compound  symmetry  functional  B_0 [GPa]
MnRhIr2Si2  Pm  DFT (r2SCAN)  196
GdYAl2O6  P21/m, monoclinic  DFT (r2SCAN)  206
YCd2  I4/mmm, tetragonal  DFT (r2SCAN)  60
NaCoGeO4  P21/m  DFT (r2SCAN)  103
PbGeTe2  R3m, rhombohedral  DFT (r2SCAN)  33
AgCoCl3  R-3c, rhombohedral  DFT (r2SCAN)  55
Rb2NbCl6  I4/mmm, tetragonal  DFT (r2SCAN)  14
NaAcTi2O6  Fm-3m, cubic  DFT (r2SCAN)  196